At the r²SCAN level, Li2ZnSiSe2S2 [Pmn2_1, No. 31] shows a formation energy of -1.1 eV/atom.
At the r²SCAN level, Lu3Y4Pd4 [I4/mmm, No. 139] shows a formation energy of -0.6 eV/atom.
At the r2SCAN+rVV10 level, Cs2Sb3As3Te [P2_1/c, No. 14] shows a calculated band gap of 1.4 eV.
According to r2SCAN+rVV10, La5Ni3Ga2Si3BrF [R3m, No. 160] has a volume of 22 Å³/atom.